First-principles data

Calculations on Zn$_3$AgSbO$_6$ [R-3c, rhombohedral] with PBE yield a heat of formation of -1.0 eV atom⁻¹.